formula & space group & functional & formation energy per atom [eV atom⁻¹] \\
\hline
SrCaZr$_2$N$_4$ & P4mm & hybrid DFT (HSE06) & -1.4 \\